First-principles data

GaCuLa [#62]; r2SCAN; mean La Bader volume 23.0 Å^3; mean Cu Bader volume 18.3 Å^3; mean Ga Bader volume 21.3 Å^3
HgCaSi [#63]; r2SCAN; mean Ca Bader volume 14.3 Å^3; mean Hg Bader volume 29.8 Å^3; mean Si Bader volume 25.7 Å^3
MgZr2Al [P4/mmm]; r2SCAN; mean Mg Bader volume 6.6 Å^3; mean Zr Bader volume 23.1 Å^3; mean Al Bader volume 29.0 Å^3
SnZn2Mg8 [#12]; r2SCAN; mean Mg Bader volume 9.4 Å^3; mean Zn Bader volume 49.7 Å^3; mean Sn Bader volume 55.6 Å^3
thorium sesquisulfide [#62]; r2SCAN; mean Th Bader volume 22.1 Å^3; mean S Bader volume 24.4 Å^3
Al5AuPtLa [#44]; r2SCAN; mean La Bader volume 22.7 Å^3; mean Pt Bader volume 37.5 Å^3; mean Au Bader volume 35.6 Å^3; mean Al Bader volume 11.1 Å^3
Pt2La2GeAs [#187]; r2SCAN; mean La Bader volume 21.2 Å^3; mean Pt Bader volume 25.6 Å^3; mean Ge Bader volume 21.0 Å^3; mean As Bader volume 22.1 Å^3
Sr3Ge2As4 [#14]; r2SCAN+rVV10; mean Sr Bader volume 20.1 Å^3; mean Ge Bader volume 19.1 Å^3; mean As Bader volume 36.5 Å^3
SnZn2Ag2 [#127]; r2SCAN; mean Ag Bader volume 19.1 Å^3; mean Zn Bader volume 14.8 Å^3; mean Sn Bader volume 23.2 Å^3
Pr3CoGe2 [Pnma]; r2SCAN; mean Pr Bader volume 23.9 Å^3; mean Co Bader volume 18.8 Å^3; mean Ge Bader volume 30.8 Å^3
Ir3ZnBa4O12 [#166]; r2SCAN; mean Ba Bader volume 22.2 Å^3; mean Zn Bader volume 8.3 Å^3; mean Ir Bader volume 11.2 Å^3; mean O Bader volume 12.3 Å^3
CdSe [I4/m]; r2SCAN+rVV10; mean Cd Bader volume 23.1 Å^3; mean Se Bader volume 36.8 Å^3
In2PdSr3 [#62]; r2SCAN; mean Sr Bader volume 23.9 Å^3; mean Pd Bader volume 33.2 Å^3; mean In Bader volume 49.4 Å^3
Pd3KRb4F12 [#229]; r2SCAN; mean Rb Bader volume 25.4 Å^3; mean K Bader volume 15.8 Å^3; mean Pd Bader volume 13.6 Å^3; mean F Bader volume 14.8 Å^3
VOCl3 [Pnma]; r2SCAN+rVV10; mean V Bader volume 8.6 Å^3; mean O Bader volume 18.5 Å^3; mean Cl Bader volume 32.2 Å^3
Sn3InSe6 [#11]; r2SCAN+rVV10; mean In Bader volume 18.8 Å^3; mean Sn Bader volume 22.0 Å^3; mean Se Bader volume 30.8 Å^3